imidazole adsorbed on amorphous SiO2 with 4.1 OH per nm², coverage 0.69 per nm², intact / r2SCAN+rVV10 (remark: one small patch, and a learned potential made the glass; the surface is metastable, as it has a lower form) / shortest hydrogen bond (O-H···N, from the surface's H to the acceptor) 1.60 Å / largest change in C-N bond length on adsorption -0.010 Å